Formula & Case & Functional & Remark & Total EI cross section (100 eV) [Å²] & Total EI cross section (200 eV) [Å²] & Total EI cross section (500 eV) [Å²] & Total EI cross section (1000 eV) [Å²] \\
\hline
gaseous SiMe3(OCH2CF3) & name: trimethyl(2,2,2-trifluoroethoxy)silane & binary-encounter-Bethe (BEB) theory on G0W0 levels//ωB97X-D3(BJ) & not checked against measurements & 20.9 & 17.5 & 10.7 & 6.60 \\
gaseous AlH2(vinyl) & name: dihydrido(vinyl)aluminium & binary-encounter-Bethe (BEB) theory on G0W0 levels//ωB97X-D3(BJ) & not checked against measurements & 8.74 & 6.60 & 3.73 & 2.22 \\
gaseous SiCl3(NH2) & name: aminotrichlorosilane & binary-encounter-Bethe (BEB) theory on G0W0 levels//ωB97X-D3(BJ) & not checked against measurements & 14.7 & 11.4 & 6.54 & 3.92 \\
gaseous NHMe & name: methylaminyl radical & binary-encounter-Bethe (BEB) theory on G0W0 levels//ωB97X-D3(BJ) & not checked against measurements & 5.32 & 4.29 & 2.54 & 1.54 \\